Computed values

Hf2Si3 (space group Pmmn), (113) surface | r2SCAN+rVV10 | surface formation energy: 1.95 J/m²
NaLaRh2O6 (space group Pmn2_1), (211) surface | r2SCAN | surface formation energy: 1.34 J/m²
Ba3Y4O9 (space group R3), (10-17) surface | r2SCAN | surface formation energy: 1.07 J/m²
Pb5SeS4 (space group I4/m), (310) surface | r2SCAN | surface formation energy: 0.18 J/m²
defect chalcopyrite ZnAl2Te4, (101) surface | r2SCAN (remark: may be polar) | surface formation energy: 0.39 J/m²
Rb3TaO3(O2) (space group P21/c), (100) surface | r2SCAN | surface formation energy: 0.18 J/m²
LaBiV2O8 (space group I-4), (112) surface | r2SCAN | surface formation energy: 0.72 J/m²
CaAlSi (space group Pnma), (001) surface | r2SCAN | surface formation energy: 0.57 J/m²
Ge3SiO8 (space group C2/m), (100) surface | r2SCAN | surface formation energy: 1.21 J/m²
BaW6Br3Cl11 (space group P1), (112) surface | r2SCAN | surface formation energy: 0.19 J/m²
Mg2Zn3Ga (space group P6_3/mmc), (20-21) surface | r2SCAN | surface formation energy: 0.83 J/m²
KTlZnSiTe4 (space group I222), (100) surface | r2SCAN | surface formation energy: 0.19 J/m²
Y2Al2C3 (space group R-3m), (01-18) surface | r2SCAN | surface formation energy: 1.64 J/m²
Zr2Mo2C3 (space group C2/m), (31-1) surface | r2SCAN | surface formation energy: 1.89 J/m²
Ta2VRe2 (space group Cmcm), (010) surface | r2SCAN | surface formation energy: 3.37 J/m²
Cs2WOF6 (space group Cm), (001) surface | r2SCAN | surface formation energy: 0.10 J/m²